Calculated properties

formula	symmetry	method	average on-site force constant of Pr [N/m]	average on-site force constant of Cr [N/m]	average on-site force constant of Ge [N/m]
praseodymium chromium germanide PrCrGe3	#194	r2SCAN meta-GGA	91	125	121